MnCl2(10-14), reaction Mn(CF3COO)2* → Mn vacancy + Mn(CF3COO)2(g) at a top Mn atom (originally bonded to 5 Cl), surface unit cell of 1.58 nm²; HSE06-D3(BJ)//r2SCAN+rVV10 (remark: not checked against measurements); energy required for desorption of the etch product: 2.85 eV
SiH3Cl* scission to SiH2Cl* + H* on Si-terminated IrSi (011) (axis convention b < a < c) precovered by 5.1 F nm⁻², 1.57 nm² surface supercell; harmonic transition-state theory on RPBE//rev-vdW-DF2; log10 of the reverse rate coefficient in s⁻¹ per surface site at 300 °C, for unit coverages of the reacting species: 4.2
perovskite SrZrO3:Zn,La (1 Zn_Zr + 2 La_Sr per 8 f.u.), lowest-energy configuration found, zero stress, space group P1, pseudocubic axes a ≤ b ≤ c, single-domain response at 0 K and constant strain; LDA (remark: the same calculation in r2SCAN+rVV10 missed its lab check; the cell is polar, so this may be a frozen ferroelectric's response); average static permittivity ⟨εs⟩: 31.6; εa(0): 32.6; zero-frequency dielectric constant for E ∥ b: 30.8; static dielectric constant along c: 31.3
the gas-phase abstraction Cu(P(CH3)3)Cp + NH2 → Cu(P(CH2)(CH3)2)Cp + NH3; PW6B95-D3(BJ)//ωB97X-D3(BJ) (remark: the same calculation in ωB97M-V missed its lab check on activation energies); activation enthalpy at 298 K relative to the separated reactants on the doublet surface: -15.8 kJ mol⁻¹